{"formula": "clean SrO-terminated (001) surface of tetragonal SrTiO3", "case": "etch step *OH + *OH → *O + H2O(g) (H2O forming from OH and a neighbouring OH; once the site has reacted with 2 HCl), 1.21 nm² surface cell", "xc": "rev-vdW-DF2//r2SCAN+rVV10", "remark": "not checked against measurements; the initial surface may have a lower form", "net reaction energy after product desorption [eV]": 1.37}
{"formula": "HfNCl2(a) → HfNCl(a) + Cl(a) on HfN(100)-Hf/N", "xc": "r2SCAN+rVV10//rev-vdW-DF2", "remark": "this method puts whole depositions too far uphill; the program warned about an electronic state", "ΔE_rxn (species adsorbed separately) [eV]": 0.33}
{"formula": "Si0.75Ge0.25(001)-2×1 with H surface coverage, in-plane lattice constant fixed to that of Si (ε = −1.0%)", "case": "reaction H* + H* → H2(g) (recombinative desorption) at neighbouring atoms of two dimers in one row (Ge-H and Ge-H), 2.36 nm² surface cell", "xc": "rev-vdW-DF2//r2SCAN+rVV10", "remark": "not checked against measurements; one random arrangement of the alloy", "reaction energy including product desorption [eV]": 1.54}
{"formula": "clean Ru(0001) surface", "case": "reaction [C2H3O2]* + HfI4 → I* + [C2H3O2]HfI3* at a full inhibitor layer of acetic acid (bound by AcOH → C2H3O2* + ½ H2; 7.6 per nm²), less one molecule per cell,, 1.57 nm² supercell", "xc": "optB88-vdW//r2SCAN+rVV10", "remark": "not checked against measurements", "energy of the adsorbed products relative to the separated reactants [eV]": -1.82}
{"formula": "H-covered Si(001)-2×1, with one Sn atom in the nearest like top site that isn't bonded to the site", "case": "reaction H* + H* → H2(g) (recombinative desorption) at the two atoms of one dimer (Si-H and Si-H), 2.36 nm² cell", "xc": "RPBE//r2SCAN+rVV10", "remark": "not checked against measurements", "reaction energy including product desorption [eV]": 1.82, "ΔE_rxn (adsorbed products, before desorption) [eV]": 1.84, "desorption energy E_des (gaseous product) [eV]": -0.02}
{"formula": "*CH3C(CH2)(CH3)N → *CH3C(CH2)CH3 + *N over Mo(321)", "xc": "rev-vdW-DF2", "remark": "not checked against measurements", "ΔE_rxn (species adsorbed separately) [eV]": -0.13}
{"formula": "the reaction CCCHCCHO* + O* → CCCHCCO* + OH* on Cu(111)", "xc": "optB88-vdW//rev-vdW-DF2", "remark": "not checked against measurements", "ΔE_rxn (species adsorbed separately) [eV]": -0.01}
{"formula": "amorphous AlN", "case": "reaction Al-N + H2O → Al-OH + H-N of one molecule with one Al-N bond, lowest found in a search over such bonds", "xc": "r2SCAN on r2SCAN+rVV10 geometries", "remark": "the same calculation in r2SCAN+rVV10 missed its lab check on reaction energies; a learned potential made the glass; the search is unsure in glasses with a metal; the attacked bond doesn't fully break", "net reaction energy E_rxn (reference: molecule in vacuum and empty glass matrix, negative values favorable) [eV]": -2.12}